First-principles data

compound & method & remark & thermochemical threshold at 0 K [eV] \\
\hline
process GeHF₂Cl(g) + e⁻ → GeHFCl(g) + F⁺(g) + 2e⁻ & PBE0-D3(BJ)//ωB97X-D3(BJ) & not checked against measurements & 22.63 \\
the gas-phase dissociative ionization e⁻ + MoCp2H2 → MoCpH2⁺ (rearranged) + Cp + 2 e⁻ & ωB97M-V//ωB97X-D3(BJ) & not checked against measurements & 11.53 \\
gas-phase dissociative ionization e⁻ + SiF(OMe)3 → SiF(OMe)2 + OCH3⁺ (rearranged) + 2 e⁻ & PBE0-D3(BJ)//ωB97X-D3(BJ) & not checked against measurements & 12.39 \\
gas-phase ion-pair formation e⁻ + Zn(tBu)2 → Zn(tBu)⁻ + tBu⁺ + e⁻ & B2GP-PLYP-D3(BJ)//ωB97X-D3(BJ) & not checked against measurements & 8.24 \\